Calculated properties

| compound | space group | system | theory | remark | density of states within about 0.4 eV of the Fermi level [states/eV per atom] |
|---|---|---|---|---|---|
| Sn₃Sb₂Se₆ | P3̄1m | aluminum-on-tin substitution (site 2 of 2), 1 of 9 replaced | DFT-PBEsol | doubtful | 0.254 |